DFT results

formula; case; functional; remark; quadrupole coupling constant C_Q of ¹¹⁵In [MHz]
amorphous InGaZnO4 generated with a cooling rate of 3 K/ps; In atom (bonded to 6 O at 2.13 to 2.42 Å), undefected host, quenched structure no. 7; LAK on r²SCAN geometries; "such values missed their lab check, which had only other elements; a learned potential made the glass"; 188